The reaction O-H* + Hf(NMe2)4 → O-Hf(NMe2)3* + HNMe2 (Hf(NMe2)4 = tetrakis(dimethylamido)hafnium) at a full inhibitor layer of 1,3-diisopropylimidazol-2-ylidene (bound by IiPr + H* → C9H17N2*; 0.7 per nm²) on amorphous SiO2 surface with an OH density of 4.1 nm⁻² (at a gas pressure of 10 Pa, in a 1.45 nm² simulation cell) was studied in transition-state theory on HSE06-D3(BJ)//r2SCAN+rVV10 (remark: not checked against measurements; from a constrained structure, not a true saddle; one patch of a glass that a learned potential made; the slab has a lower form; with estimated vibrations), where its Arrhenius activation energy of the surface reaction starting from the adsorbed state at 250 °C equals 0.22 eV, its log10(k/s⁻¹) from the adsorbed state at 250 °C equals 10.9, its log10 of the reverse rate constant in s⁻¹ at 250 °C equals 2.6 and its log10 of the reaction probability per impingement at T = 250 °C equals 0.0.

The reaction NH2* + Hacac → acac* + NH3 (Hacac = acetylacetone (enol)) on amorphous Si3N4 film surface with NH2 and NH site densities of 4.3 and 4.3 nm⁻², respectively (at a gas pressure of 10 Pa, in a 1.16 nm² simulation cell) was studied in transition-state theory on HSE06-D3(BJ)//r2SCAN+rVV10 (remark: r2SCAN+rVV10 missed its lab check on sticking probabilities; a higher saddle may lie on the way; an upper limit; its edge-sharing tetrahedra may be unusually reactive; one patch of a glass that a learned potential made; the slab has a lower form), where its Arrhenius activation energy of the surface reaction starting from the adsorbed state at 250 °C equals 0.89 eV, its log10(k/s⁻¹) from the adsorbed state at 250 °C equals 3.0 and its log10 of the reaction probability per impingement at T = 250 °C equals -8.2.